Calculated properties

β-Ga₁.₅Al₀.₅O₃/β-Ga₀.₇₅Al₁.₂₅O₃, pseudomorphic on β-Al₀.₂₅Ga₁.₇₅O₃(010) by a dielectric-dependent hybrid + SOC (remark: this method failed a lab check: barrier for holes) → valence band discontinuity ΔEv (positive if higher in β-Ga1.5Al0.5O3) 0.126 eV
MgS/Ga₀.₈₁₂₅Al₀.₁₈₇₅As, pseudomorphic on GaAs(110) by HSE06 + SOC → valence band discontinuity ΔEv (positive if higher in MgS) -2.661 eV, calculated bandgap of MgS 4.532 eV, calculated bandgap of Ga0.8125Al0.1875As 1.534 eV
PbGeO₃/LaSc₀.₅Al₀.₅O₃, pseudomorphic on PbGeO₃(001) by a dielectric-dependent hybrid + SOC → valence band discontinuity ΔEv (positive if higher in PbGeO₃) 0.781 eV, calculated bandgap of PbGeO₃ 0.824 eV, calculated bandgap of LaSc0.5Al0.5O3 5.663 eV
SrZrO3/LaGa0.5In0.5O3 on LaGa0.5In0.5O3(001) by a dielectric-dependent hybrid + SOC → valence band discontinuity ΔEv (positive if higher in SrZrO₃) -0.559 eV, calculated bandgap of SrZrO₃ 5.870 eV, calculated bandgap of LaGa₀.₅In₀.₅O₃ 5.320 eV
PbSn₀.₇₅Zr₀.₂₅O₃/SrSn₀.₂₅Hf₀.₇₅O₃, pseudomorphic on KTaO₃(001) by a dielectric-dependent hybrid + SOC → valence band discontinuity ΔEv (positive if higher in PbSn0.75Zr0.25O3) 1.091 eV, calculated bandgap of PbSn0.75Zr0.25O3 3.321 eV, calculated bandgap of SrSn0.25Hf0.75O3 6.822 eV
β-Ga₁.₂₅Al₀.₇₅O₃/β-Al₀.₂₅In₀.₂₅Ga₁.₅O₃, pseudomorphic on β-Ga₂O₃(2̄01) by a dielectric-dependent hybrid + SOC (remark: this method failed a lab check: barrier for holes) → valence band discontinuity ΔEv (positive if higher in β-Ga1.25Al0.75O3) -0.223 eV
Cd0.0625Zn0.9375O/Mg0.3125Zn0.6875O on GaN(0001) by HSE06 + SOC (remark: this method failed a lab check: barrier for holes) → valence band discontinuity ΔEv (positive if higher in Cd₀.₀₆₂₅Zn₀.₉₃₇₅O) 0.286 eV
AlSb₀.₄₃₇₅P₀.₅₆₂₅/CdS, pseudomorphic on InP(110) by HSE06 + SOC → valence band discontinuity ΔEv (positive if higher in AlSb0.4375P0.5625) 1.474 eV, calculated bandgap of AlSb0.4375P0.5625 1.389 eV, calculated bandgap of CdS 2.087 eV
Ba₀.₅Sr₀.₅Zr₀.₇₅Ti₀.₂₅O₃/PbSn₀.₅Zr₀.₅O₃, pseudomorphic on Ba₀.₅Sr₀.₅Zr₀.₇₅Ti₀.₂₅O₃(001) by a dielectric-dependent hybrid + SOC → valence band discontinuity ΔEv (positive if higher in Ba₀.₅Sr₀.₅Zr₀.₇₅Ti₀.₂₅O₃) -0.861 eV, calculated bandgap of Ba₀.₅Sr₀.₅Zr₀.₇₅Ti₀.₂₅O₃ 4.444 eV, calculated bandgap of PbSn0.5Zr0.5O3 3.550 eV
SrSnO₃/KTaO₃, pseudomorphic on KTaO₃(001) by a dielectric-dependent hybrid + SOC → valence band discontinuity ΔEv (positive if higher in SrSnO₃) -0.433 eV, calculated bandgap of SrSnO₃ 4.530 eV, calculated bandgap of KTaO₃ 3.775 eV
KTaO3/BiSc0.5Lu0.5O3 on KTaO3(001) by a dielectric-dependent hybrid + SOC → valence band discontinuity ΔEv (positive if higher in KTaO₃) -1.045 eV, calculated bandgap of KTaO₃ 3.775 eV, calculated bandgap of BiSc₀.₅Lu₀.₅O₃ 3.617 eV
BaTi₀.₇₅Sn₀.₂₅O₃/SrSnO₃, pseudomorphic on SrSnO₃(001) by a dielectric-dependent hybrid + SOC → valence band discontinuity ΔEv (positive if higher in BaTi0.75Sn0.25O3) 0.609 eV, calculated bandgap of BaTi0.75Sn0.25O3 3.458 eV, calculated bandgap of SrSnO₃ 4.281 eV
Ge/In0.1875Ga0.8125P on Ge(110) by HSE06 + SOC → valence band discontinuity ΔEv (positive if higher in Ge) 0.929 eV, calculated bandgap of Ge 0.716 eV, calculated bandgap of In₀.₁₈₇₅Ga₀.₈₁₂₅P 1.915 eV
β-Ga1.5Al0.5O3/β-Ga1.25Al0.75O3, pseudomorphic on β-Ga1.5Al0.5O3(001) by a dielectric-dependent hybrid + SOC (remark: this method failed a lab check: barrier for holes) → valence band discontinuity ΔEv (positive if higher in β-Ga1.5Al0.5O3) 0.086 eV
Ge/GaSb₀.₂₅As₀.₇₅, pseudomorphic on GaAs(110) by HSE06 + SOC → valence band discontinuity ΔEv (positive if higher in Ge) 0.195 eV, calculated bandgap of Ge 0.711 eV, calculated bandgap of GaSb0.25As0.75 0.959 eV
Sr0.5Ca0.5SnO3/YScO3 on KTaO3(001) by a dielectric-dependent hybrid + SOC → valence band discontinuity ΔEv (positive if higher in Sr₀.₅Ca₀.₅SnO₃) -0.852 eV, calculated bandgap of Sr₀.₅Ca₀.₅SnO₃ 4.670 eV, calculated bandgap of YScO₃ 6.529 eV
Al0.25Ga0.75N/Al0.875Ga0.125N on AlN(0001) by HSE06 + SOC (remark: this method failed a lab check: barrier for holes) → valence band discontinuity ΔEv (positive if higher in Al₀.₂₅Ga₀.₇₅N) 0.594 eV
BaSnO₃/LaLu₀.₅Al₀.₅O₃, pseudomorphic on NdScO₃(001) by a dielectric-dependent hybrid + SOC → valence band discontinuity ΔEv (positive if higher in BaSnO₃) -0.815 eV, calculated bandgap of BaSnO₃ 3.632 eV, calculated bandgap of LaLu0.5Al0.5O3 6.441 eV
β-Al₁.₅In₀.₂₅Ga₀.₂₅O₃/β-Ga₁.₂₅Al₀.₇₅O₃, pseudomorphic on β-Ga₂O₃(2̄01) by a dielectric-dependent hybrid + SOC (remark: this method failed a lab check: barrier for holes) → valence band discontinuity ΔEv (positive if higher in β-Al₁.₅In₀.₂₅Ga₀.₂₅O₃) -0.078 eV
β-Al0.5In0.25Ga1.25O3/β-Ga1.75In0.25O3, pseudomorphic on β-Ga1.75In0.25O3(010) by a dielectric-dependent hybrid + SOC (remark: this method failed a lab check: barrier for holes) → valence band discontinuity ΔEv (positive if higher in β-Al₀.₅In₀.₂₅Ga₁.₂₅O₃) 0.107 eV
Y₀.₅La₀.₅InO₃/PbSnO₃, pseudomorphic on LaInO₃(001) by a dielectric-dependent hybrid + SOC → valence band discontinuity ΔEv (positive if higher in Y0.5La0.5InO3) -0.397 eV, calculated bandgap of Y0.5La0.5InO3 4.668 eV, calculated bandgap of PbSnO₃ 2.993 eV
LaAlO₃/Bi₀.₅Y₀.₅AlO₃, pseudomorphic on LaAlO₃(001) by a dielectric-dependent hybrid + SOC → valence band discontinuity ΔEv (positive if higher in LaAlO₃) -1.031 eV, calculated bandgap of LaAlO₃ 5.680 eV, calculated bandgap of Bi0.5Y0.5AlO3 4.260 eV
PbSnO₃/SrHf₀.₂₅Zr₀.₇₅O₃, pseudomorphic on KTaO₃(001) by a dielectric-dependent hybrid + SOC → valence band discontinuity ΔEv (positive if higher in PbSnO₃) 0.918 eV, calculated bandgap of PbSnO₃ 3.183 eV, calculated bandgap of SrHf0.25Zr0.75O3 5.964 eV
AgNb₀.₅Ta₀.₅O₃/PbGeO₃, pseudomorphic on PbGeO₃(001) by a dielectric-dependent hybrid + SOC → valence band discontinuity ΔEv (positive if higher in AgNb0.5Ta0.5O3) 0.084 eV, calculated bandgap of AgNb0.5Ta0.5O3 2.432 eV, calculated bandgap of PbGeO₃ 0.824 eV